Calculated properties

PBEsol gives the (11-20) facet of ferroelectric LiNbO3 (R3c, #161) (7.7 Å film) a conduction band minimum below the vacuum level of 4.31 eV. As measured, LiNbO3 (R3c) has an electron affinity of 1.5 eV.

LDA gives a 2D sheet of HfSSe (P3m1, #156) (5 layers) (remark: doubtful) a conduction band minimum below the vacuum level of 5.29 eV.

HSE06@PBE gives a 2D sheet of yellow TlI (1 layer) a conduction band minimum below the vacuum level of 2.23 eV. As measured, TlI (Cmcm) has an electron affinity of 3 eV (p-type).

PBEsol predicts that the (010) facet of GeSi5 (Imm2, #44) (11.6 Å film, hydrogen-capped) has a conduction band minimum below the vacuum level of 3.72 eV.

PBEsol predicts that a (110) film of PbSnTe2 (about 10 Å thick ({100} on the underlying cubic axes)) has a conduction band minimum below the vacuum level of 3.85 eV.

r2SCAN+D3(BJ)-ATM gives the (010) surface of InGaN2 (Cm) (5.0 Å film) a conduction band minimum below the vacuum level of 4.59 eV.

PBE+D3 predicts that the (001) surface of α-cristobalite SiO2 (P41212) (8.8 Å film) has a conduction band minimum below the vacuum level of 4.40 eV. In the lab, SiO2 (phase not stated) shows an electron affinity of 0.9 eV.

PBEsol+D3(BJ) predicts that the (010) facet of ordered Cd0.5Zn0.5S0.5Se0.5 (Pmc2_1, #26) (21.1 Å film) has a conduction band minimum below the vacuum level of 4.48 eV.

HSE06@PBE predicts that the (11-20) facet of wurtzite InP (4.2 Å film) has a conduction band minimum below the vacuum level of 3.33 eV. Experiment gives InP (cubic, F-43m) an electron affinity of 4.4 eV.

PBE+D3 gives the (11-20) facet of In3PSb2 (P3m1, #156) (4.5 Å film) a conduction band minimum below the vacuum level of 3.67 eV.

PBE+D3(BJ) gives a 2D sheet of In6Se5S (Cm, #8) (1 layer) (remark: doubtful) a conduction band minimum below the vacuum level of 4.32 eV.

HSE06 gives the (010) facet of CuGaSSe (Cc, #9) (11.5 Å film) a conduction band minimum below the vacuum level of 3.67 eV.